DFT results

NaCuBrI (space group P3m1) | GW (G₀W₀@PBEsol) | theoretical band gap 2.54 eV
AuPdV (space group #59), (2,2) superlattice | vdW-DF-cx | theoretical band gap 0.00 eV
AlSb (space group #136) | DFT-HSE06 | theoretical band gap 1.32 eV; vs experimental value: AlSb (sphalerite, F-43m): band gap = 1.6 eV (298 K)
Ba₂Ag₄Zn₂SiGe (space group Pmn2₁), SL with (m, n) = (2, 2) | HSEsol | theoretical band gap 0.00 eV
NbP2 (space group C2/m) | DFT-HSE06 | theoretical band gap 0.00 eV
Fe$_4$GeMn$_2$Si (space group #123), (1,1) superlattice | DFT-r2SCAN | theoretical band gap 0.00 eV
CuGaHg$_2$S$_4$ (space group #121) | DFT-PBEsol | theoretical band gap 0.00 eV
Sc2AlGaN4 (space group Pm), 2 + 2 superlattice | DFT-HSE06 | theoretical band gap 3.83 eV
As$_2$Ga$_3$In$_3$P$_4$ (space group #21), (1,1) superlattice | DFT-HSE06 | theoretical band gap 1.39 eV
BiCoGaInLa (space group #47), (1,1) superlattice | DFT-r2SCAN | theoretical band gap 0.00 eV
KCuC2 (space group P42/mmc) | DFT-HSE06 | theoretical band gap 3.30 eV
Rb2Al2BiAsH2 (space group Pc), 2 + 2 superlattice | DFT-HSE06 | theoretical band gap 1.98 eV